[r2SCAN+rVV10] Ta(NtBu)(NEt2)3 adsorbed on bare cubic TaN(100), distorted, coverage 0.43 per nm², intact (remark: the thin slab distorts; the surface is metastable, as it has a lower form): d_min(N_ads-Ta_surf) = 2.15 Å, d_min(H_ads-Ta_surf) = 2.24 Å, d_min(Ta_ads-N_surf) = 1.92 Å, largest change in tantalum-nitrogen bond length on adsorption = 0.303 Å, largest change in carbon-nitrogen bond length on adsorption = 0.053 Å, largest change in carbon-hydrogen bond length on adsorption = -0.018 Å